compound, space group, theory, E_f [eV atom⁻¹]
CaHgBr2, R-3m, PET-OMat-S (machine-learned potential), -1.63